Simulation summary

NiNbAl2 (P4/mmm) was studied in hybrid DFT (HSE06) (remark: doubtful: it includes the strain energy of another functional's geometry), where its formation energy equals -0.4 eV/atom.